Calculated properties

rev-vdW-DF2 run on α-cristobalite SiO2(101) with 4.9 single silanols per nm², band of the Si-O stretch of OH bonded to Si (mixed with the bend of OH bonded to Si; motion of the slab's own bonds; the higher in wavenumber of 2 such; 4 modes per cell) at the reacting site after the step O-H* + Si(nPr)(OMe)3 → O-Si(nPr)(OMe)2* + MeOH, 1.6 nm² cell (remark: not checked against measurements; the product may have lower forms) finished: surface-normal component of the infrared intensity per cell = 190 km/mol